{"compound": "Ag5InGe", "space_group": "P4/mmm, no. 123", "method": "DFT-PBEsol", "lowest zone-center optical phonon frequency (negative if imaginary) [1/cm]": 63.09, "ρph(300 K) in the ab plane [μΩ cm]": 7.962, "phonon-induced electrical resistivity in the c direction at 300 K [μΩ cm]": 10.71, "electron-phonon interaction constant lambda": 0.380, "electronic mean free path at T = 300 K [nm]": 11.99}
{"compound": "RuPdAs", "space_group": "F-43m, no. 216", "method": "PET-OMat-S (machine-learned potential)", "polycrystalline longitudinal sound velocity [km s⁻¹]": 5.288, "shear sound speed (polycrystalline) [km s⁻¹]": 2.745, "Debye temperature from elastic wave velocities [K]": 361.7}
{"compound": "Rh7In", "space_group": "Fm-3m, no. 225", "method": "DFT (LDA)", "electronic density of states near the Fermi level (within about 0.2 eV) [states/eV per atom]": 1.002, "modulus of rigidity (Hill average) [GPa]": 143.2, "aggregate Young's modulus Y (VRH) [GPa]": 367.2, "C11 [GPa]": 411.3, "C12 [GPa]": 216.0, "C44 [GPa]": 185.0}
{"compound": "rhombohedral double perovskite Ba2BiTaO6", "system": "pressure: 10 GPa", "method": "DFT-PBEsol", "remark": "without LO-TO splitting", "highest Γ-point phonon frequency [1/cm]": 816}
{"compound": "BeCdHg2Te4", "space_group": "P-42m, no. 111", "method": "DFT-PBEsol", "ΔHf [eV per atom]": -0.2}
{"compound": "Y2InCu3O6", "space_group": "C2/m", "method": "SOGGA", "CBM effective mass [m0]": 0.72}
{"compound": "Mn2FeAl3", "space_group": "P4/mmm, no. 123", "method": "SevenNet-0 (machine-learned potential)", "ΔHf [eV per atom]": -0.3}
{"compound": "Mg2TiCd", "space_group": "P4/mmm", "method": "WC", "remark": "not the ground state", "theoretical band-gap energy [eV]": 0.0}